{"formula": "BaYIn2", "sg": "P4/mmm", "case": "Ca substituting for Ba, 1 in 8", "xc": "HISS", "density of states within about 0.4 eV of the Fermi level [states/eV per atom]": 0.510}
{"formula": "ScFe5Ga7", "sg": "Cm", "case": "neutral Sc-on-Ga antisite (next to 5 Fe, 5 Ga and 2 Sc), 26-atom cell", "xc": "DFT-HSE06", "density of states within about 0.4 eV of the Fermi level [states/eV per atom]": 0.306, "spin polarisation near the Fermi level [%]": -17.60, "net spin moment of the cell [μB]": 24.28, "largest spin moment on one atom [μB]": 2.968}
{"formula": "C1 Co1 Er1", "sg": "P42/mmc", "xc": "DFT-HSE06", "density of states within about 0.4 eV of the Fermi level [states/eV per atom]": 0.217, "spin polarisation near the Fermi level [%]": 21.48, "largest spin moment on one atom [μB]": 2.969}
{"formula": "Cu1 Ge1 Mn1 Ni1 O6", "sg": "R3", "xc": "AM05", "remark": "not the ground state", "density of states within about 0.4 eV of the Fermi level [states/eV per atom]": 0.484, "spin polarisation near the Fermi level [%]": 33.96, "largest spin moment on one atom [μB]": 2.569}
{"formula": "Al1 Pt1 Zn2", "sg": "P63/mmc", "case": "Sn dopant on an Al site, 1 in 8", "xc": "r2SCAN+SOC", "density of states within about 0.4 eV of the Fermi level [states/eV per atom]": 0.206}
{"formula": "ordered BaIn0.5Ga3.5", "sg": "P-4m2", "case": "neutral In on the Ga site (site 2 of 5), 30-atom cell", "xc": "DFT-HSE06", "density of states within about 0.4 eV of the Fermi level [states/eV per atom]": 0.227}
{"formula": "C3 Nb2 Ti1", "sg": "C2/m", "xc": "DFT-PBEsol", "density of states within about 0.4 eV of the Fermi level [states/eV per atom]": 0.331, "shear modulus (Hill average) [GPa]": 214.3, "Young's modulus (Hill average) [GPa]": 520.3, "Poisson's ratio (Hill average)": 0.214, "longitudinal speed of sound in a polycrystal [km/s]": 9.168, "transverse speed of sound in a polycrystal [km/s]": 5.532}
{"formula": "Zr6Pb2O", "sg": "P4/mnc", "case": "neutral Pb vacancy, 36-atom cell", "xc": "BEEF-vdW", "density of states within about 0.4 eV of the Fermi level [states/eV per atom]": 0.865}
{"formula": "ordered NbSe0.75S1.25", "sg": "Cm", "xc": "HSE06+D3(BJ)", "density of states within about 0.4 eV of the Fermi level [states/eV per atom]": 0.407, "energy of mixing from NbSe2 and NbS2 in the P-3m1 structure [meV/atom]": 1.078}
{"formula": "ordered Sn0.1875Ge0.0625Si0.75", "sg": "Cm", "case": "neutral Sn on the Si site (site 11 of 12), 32-atom cell", "xc": "DFT-r2SCAN", "density of states within about 0.4 eV of the Fermi level [states/eV per atom]": 0.086}
{"formula": "Ta2WMoSe8", "sg": "P1", "case": "neutral Ta vacancy (site 1 of 2), 24-atom cell", "xc": "DFT (LDA)", "density of states within about 0.4 eV of the Fermi level [states/eV per atom]": 0.424}
{"formula": "Ir1 Te2 Zr6", "sg": "P31m", "case": "W dopant on a Zr site (14-fold site), 1 in 18", "xc": "r2SCAN-L", "density of states within about 0.4 eV of the Fermi level [states/eV per atom]": 0.677}
{"formula": "Ti3C2As", "sg": "P63/mmc", "xc": "r2SCAN+D3(BJ)", "density of states within about 0.4 eV of the Fermi level [states/eV per atom]": 0.418}
{"formula": "Yb5Ag3", "sg": "Fmmm", "case": "Hf substituting for Yb (9-fold site), 1 in 20", "xc": "DFT-r2SCAN", "remark": "doubtful", "density of states within about 0.4 eV of the Fermi level [states/eV per atom]": 0.618}
{"formula": "Al1 S3 Y4", "sg": "Cmmm", "case": "O dopant on a S site (site 2 of 2), 1 in 12", "xc": "DFT-PBEsol", "density of states within about 0.4 eV of the Fermi level [states/eV per atom]": 0.393}
{"formula": "Rh5PdSe8", "sg": "F222", "xc": "DFT-PBEsol", "density of states within about 0.4 eV of the Fermi level [states/eV per atom]": 0.528}
{"formula": "Ba2ZnHg3Al2Ge2", "sg": "C2", "xc": "BLYP", "density of states within about 0.4 eV of the Fermi level [states/eV per atom]": 0.314}
{"formula": "Al3 Ge1 Ir1 Sn1 Y3", "sg": "P3", "case": "neutral C interstitial defect, 27-atom cell", "xc": "DFT-r2SCAN", "density of states within about 0.4 eV of the Fermi level [states/eV per atom]": 0.317}
{"formula": "6R-TaS2", "case": "As dopant on a Ta site (site 2 of 2), 1 in 8", "xc": "LDA+SOC", "density of states within about 0.4 eV of the Fermi level [states/eV per atom]": 0.366}
{"formula": "W3B2", "sg": "P4/mbm", "xc": "SG4", "density of states within about 0.4 eV of the Fermi level [states/eV per atom]": 0.435}
{"formula": "TiAu8", "sg": "I4/mmm", "case": "Cu substituting for Au (next to 11 Au and 1 Ti), 1 in 24", "xc": "DFT-HSE06", "density of states within about 0.4 eV of the Fermi level [states/eV per atom]": 0.478}
{"formula": "Cu10 Sr1 Zr1", "sg": "Pmmm", "case": "neutral Cu vacancy (site 4 of 5), 24-atom cell", "xc": "r2SCAN+rVV10", "density of states within about 0.4 eV of the Fermi level [states/eV per atom]": 0.530}
{"formula": "BaPdCuGa2", "sg": "Cmme", "case": "Au substituting for Pd, 1 in 6", "xc": "DFT-PBEsol", "density of states within about 0.4 eV of the Fermi level [states/eV per atom]": 0.562}
{"formula": "CaRuRhC2", "sg": "I-4m2", "case": "Mn substituting for Ru, 1 in 5", "xc": "DFT-r2SCAN", "density of states within about 0.4 eV of the Fermi level [states/eV per atom]": 0.357}